According to OFR2, Mg2Hf2Pd (space group I4/mmm) has an average volume per atom of 19.8 Å³ per atom.
At the DFT-HSE06 level, InGa5B2Sb8 (space group R3m) (ε_[11-20] = -3%, uniaxial) shows an average volume per atom of 26.4 Å³ per atom.